Simulation summary

r²SCAN+rVV10 gives cubic silver selenide (AgSe<sub>2</sub>) (#205) a mass per unit volume of 6.51 g cm⁻³, an energy relative to the most stable decomposition products of -25 meV/atom, a cohesive energy E<sub>c</sub> of 2.95 eV atom⁻¹ and a DOS at the Fermi level of 0.49 per eV per atom.

r²SCAN+rVV10 predicts that alpha-BaCu<sub>2</sub>S<sub>2</sub> has a mass per unit volume of 5.76 g cm⁻³, an energy relative to the most stable decomposition products of -9 meV/atom and a cohesive energy E<sub>c</sub> of 4.47 eV atom⁻¹.

DFT (r2SCAN) gives orthorhombic Ti<sub>5</sub>GeSi<sub>2</sub> (#63) a mass per unit volume of 4.91 g cm⁻³, an energy relative to the most stable decomposition products of -2 meV/atom, a cohesive energy E<sub>c</sub> of 5.37 eV atom⁻¹ and a DOS at the Fermi level of 0.50 per eV per atom.

DFT (r2SCAN) gives NdNi2Si (Cmcm) a mass per unit volume of 7.26 g cm⁻³, an energy relative to the most stable decomposition products of 15 meV/atom and a DOS at the Fermi level of 0.68 per eV per atom.

DFT (r2SCAN) gives CuZn2AlSe4 (I-42m) a mass per unit volume of 5.04 g cm⁻³, an energy relative to the most stable decomposition products of -1 meV/atom and a cohesive energy E<sub>c</sub> of 3.37 eV atom⁻¹.

revTPSS gives hexagonal TaNi<sub>6</sub>Al intermetallic (#194) a mass per unit volume of 10.26 g cm⁻³ and a DOS at the Fermi level of 0.16 per eV per atom.

r²SCAN+rVV10 predicts that monoclinic CaTe<sub>3</sub>O<sub>8</sub> (#15) has a mass per unit volume of 5.79 g cm⁻³, an energy relative to the most stable decomposition products of -39 meV/atom and a cohesive energy E<sub>c</sub> of 4.32 eV atom⁻¹. Experiment gives it a density of 5.699 g/cm³ (carlfriesite, calculated from cell, X-ray).

DFT (r2SCAN) predicts that hexagonal Zr<sub>11</sub>Sn intermetallic (#194) (spin polarization neglected) has a mass per unit volume of 6.71 g cm⁻³, a cohesive energy E<sub>c</sub> of 5.60 eV atom⁻¹ and a DOS at the Fermi level of 0.759 per eV per atom.

DFT (r2SCAN) gives cubic indium iridium oxide (In<sub>2</sub>Ir<sub>2</sub>O<sub>7</sub>) (#227) a mass per unit volume of 9.62 g cm⁻³, an energy relative to the most stable decomposition products of 42 meV/atom, a cohesive energy E<sub>c</sub> of 4.86 eV atom⁻¹ and a DOS at the Fermi level of 0.37 per eV per atom.

r²SCAN+rVV10 gives CsAgHfSe3 (Cmcm) a mass per unit volume of 6.62 g cm⁻³, an energy relative to the most stable decomposition products of 48 meV/atom and a cohesive energy E<sub>c</sub> of 4.35 eV atom⁻¹.

DFT (r2SCAN) gives B20 CoSi (spin polarization neglected) a mass per unit volume of 6.87 g cm⁻³, a cohesive energy E<sub>c</sub> of 5.18 eV atom⁻¹ and a DOS at the Fermi level of 0.144 per eV per atom. In the lab, CoSi (B20, P213) shows a density of 6.5 g/cm³.

DFT (r2SCAN) predicts that tetragonal sodium tungsten nitride (Na<sub>6</sub>WN<sub>4</sub>) (#137) has a mass per unit volume of 3.97 g cm⁻³, an energy relative to the most stable decomposition products of 19 meV/atom and a cohesive energy E<sub>c</sub> of 3.49 eV atom⁻¹.

r²SCAN+rVV10 gives TeSe4 (Cc) a mass per unit volume of 4.58 g cm⁻³, an energy relative to the most stable decomposition products of 117 meV/atom and a cohesive energy E<sub>c</sub> of 2.55 eV atom⁻¹.

DFT (r2SCAN) predicts that tetragonal ZrAsSe (#129) has a mass per unit volume of 6.83 g cm⁻³, an energy relative to the most stable decomposition products of 89 meV/atom, a cohesive energy E<sub>c</sub> of 4.89 eV atom⁻¹ and a DOS at the Fermi level of 0.36 per eV per atom.

DFT (r2SCAN) predicts that rhombohedral bismuth gallium telluride (BiGaTe<sub>2</sub>) (#160) has a mass per unit volume of 6.53 g cm⁻³, an energy relative to the most stable decomposition products of 180 meV/atom and a cohesive energy E<sub>c</sub> of 2.57 eV atom⁻¹.

r²SCAN+rVV10 predicts that triclinic bismuth indium molybdenum selenide (Bi<sub>11</sub>In<sub>20</sub>MoSe<sub>48</sub>) (#1) has a mass per unit volume of 6.22 g cm⁻³ and a cohesive energy E<sub>c</sub> of 3.20 eV atom⁻¹.

DFT (r2SCAN) predicts that BaSeO3 (P21/m) has a mass per unit volume of 5.02 g cm⁻³, an energy relative to the most stable decomposition products of -139 meV/atom and a cohesive energy E<sub>c</sub> of 4.68 eV atom⁻¹.

DFT (r2SCAN) predicts that cubic Zr<sub>6</sub>Cu<sub>7</sub>Zn<sub>16</sub> intermetallic (#225) has a mass per unit volume of 7.85 g cm⁻³, an energy relative to the most stable decomposition products of -7 meV/atom, a cohesive energy E<sub>c</sub> of 3.21 eV atom⁻¹ and a DOS at the Fermi level of 0.43 per eV per atom.

DFT (r2SCAN) gives Y2Ag5Al5 (Pmmm) a mass per unit volume of 6.27 g cm⁻³, an energy relative to the most stable decomposition products of -1 meV/atom, a cohesive energy E<sub>c</sub> of 3.73 eV atom⁻¹ and a DOS at the Fermi level of 0.28 per eV per atom.

r²SCAN+rVV10 predicts that Hg2TeSe (R3m) has a mass per unit volume of 7.92 g cm⁻³, an energy relative to the most stable decomposition products of 28 meV/atom, a cohesive energy E<sub>c</sub> of 1.85 eV atom⁻¹ and a DOS at the Fermi level of 0.02 per eV per atom.

r²SCAN+rVV10 gives orthorhombic barium indium telluride (BaIn<sub>2</sub>Te<sub>4</sub>) (#66) a mass per unit volume of 5.49 g cm⁻³, an energy relative to the most stable decomposition products of -56 meV/atom and a cohesive energy E<sub>c</sub> of 3.44 eV atom⁻¹.

DFT (PBEsol) predicts that orthorhombic Ti<sub>4</sub>Al intermetallic (#74) has a mass per unit volume of 4.50 g cm⁻³, an energy relative to the most stable decomposition products of 62 meV/atom and a DOS at the Fermi level of 1.17 per eV per atom.

DFT (r2SCAN) gives triclinic barium magnesium chromium sulfide (Ba<sub>17</sub>MgCr<sub>12</sub>S<sub>36</sub>) (#1) a mass per unit volume of 4.37 g cm⁻³, an energy relative to the most stable decomposition products of 45 meV/atom and a cohesive energy E<sub>c</sub> of 4.55 eV atom⁻¹.

r²SCAN+rVV10 gives BiSc4Se3 (Pmmm) a mass per unit volume of 5.95 g cm⁻³, an energy relative to the most stable decomposition products of 70 meV/atom, a cohesive energy E<sub>c</sub> of 4.98 eV atom⁻¹ and a DOS at the Fermi level of 0.59 per eV per atom.